compound	space group	functional	largest atomic moment [μB]	magnetisation [T]	size of the spin polarisation at Fermi level [%]	lead of parallel spins over the best other order [meV per magnetic atom]
Pd1 Sb2 U1	P4/nmm	r²SCAN+rVV10	2.39	0.00	0.00	-155